Task: estimate the PBE+D3 result for Bi₄PO₄Cl (C2/m) (remark: doubtful: the gap is so narrow that the bands may be inverted).
Answer: harmonic mean of the directional hole effective masses 0.345 m_e

Task: estimate the MACE-MPA-0+D3(BJ) (machine-learned potential) result for CrYO₃ (Pnma) (+2% (100) biaxial strain) (remark: not the ground state).
Answer: E_strained − E_unstrained 8.010 meV/atom and direction-averaged in-plane stress σip (positive for tension) 5.593 GPa

Task: estimate the MACE-MPA-0 (machine-learned potential) result for a 2D sheet of In₈Te₂Se₅S (uniaxially strained in-plane by +1.5%, normal to a shortest lattice vector).
Answer: E_strained − E_unstrained 1.146 meV/atom and σ2D (uniaxial, tensile positive) 0.657 N/m

Task: estimate the PBEsol result for PdNi2 (I4/mmm).
Answer: D_calc 10.42 g/cm3, nearest-neighbor distance averaged over all atoms 2.477 Å, lattice parameter a 2.615 Å, c-axis lattice parameter 10.43 Å and average Pd-site bond length (12 nearest neighbors) 2.606 Å